Computed values

* Al2 As1 Bi1 H2 Rb2 in No. 6, (3+3) SL: DFT-HSE06 Bi–neighbour distance averaged over the 3 closest atoms 2.756 Å, As–neighbour distance averaged over the 3 closest atoms 2.502 Å